Simulation summary

At the r²SCAN+rVV10 level, the potassium lithium lead bromide K$_{2}$LiPbBr$_{5}$ (space group Cmc2$_{1}$, No. 36) shows an energy above the convex hull of 9 meV per atom, an E$_{coh}$ per atom of 3.17 eV/atom, a D$_{calc}$ of 4.10 g/cm3 and a formation energy with SOC of -1.585 eV/atom.
According to r2SCAN, UCm$_{2}$N$_{4}$ (space group Pbam, No. 55) has an energy above the convex hull of 0.0 meV per atom, an E$_{coh}$ per atom of 6.25 eV/atom, a D$_{calc}$ of 12.52 g/cm3, a total magnetic moment of 0.00 μB per formula unit and a formation energy with SOC of -1.683 eV/atom.